Computed values

| Compound | Symmetry | Case | Functional | Result |
|---|---|---|---|---|
| SnGe3Pb8 | P3m1 | - | GGA-PBEsol | lowest optical phonon at the zone centre (negative if imaginary) 13.73 cm⁻¹ |
| CsI2 | C2/m | - | r²SCAN | lowest optical phonon at the zone centre (negative if imaginary) 14.29 cm⁻¹; mean electronic relative permittivity 4.059; long-wavelength refractive index (mean over directions) 2.015 |
| Pd2AuZn3 | P4/mmm | pressurized to 5 GPa | PET-MAD-S 1.6 (machine-learned potential) | lowest optical phonon at the zone centre (negative if imaginary) 66.26 cm⁻¹ |
| RbTlCuAuI4 | C2 | uniaxial [100] strain of +1%, laterally clamped | PET-OMat-S (machine-learned potential) | lowest optical phonon at the zone centre (negative if imaginary) 16.79 cm⁻¹ |
| Sn4Te3Se | C2 | - | r²SCAN | lowest optical phonon at the zone centre (negative if imaginary) -68.57 cm⁻¹ |
| MgLu2O4 | Fd-3m | - | GGA-PBEsol | lowest optical phonon at the zone centre (negative if imaginary) 51.99 cm⁻¹; mean electronic relative permittivity 3.885; long-wavelength refractive index (mean over directions) 1.971; birefringence (extraordinary less ordinary index) 0.000 |
| RbKPdBr4 | Pmmm | at 3 GPa | vdW-DF2 | lowest optical phonon at the zone centre (negative if imaginary) 70.23 cm⁻¹ |
| CdMg2Cu2 | I4/mmm | - | GGA-PBEsol | lowest optical phonon at the zone centre (negative if imaginary) 54.89 cm⁻¹ |
| B2 CoAl | Pm-3m | +1% biaxial strain in the (111) plane | r²SCAN | lowest optical phonon at the zone centre (negative if imaginary) 331.8 cm⁻¹ |
| delta-AuSn | - | - | HISS | lowest optical phonon at the zone centre (negative if imaginary) 52.41 cm⁻¹ |
| ZrAgGa2 | P4/mmm | - | SevenNet-l3i5 (machine-learned potential) | lowest optical phonon at the zone centre (negative if imaginary) 74.90 cm⁻¹ |
| HfWPt4 | Pmmm | - | HSE | lowest optical phonon at the zone centre (negative if imaginary) 76.81 cm⁻¹ |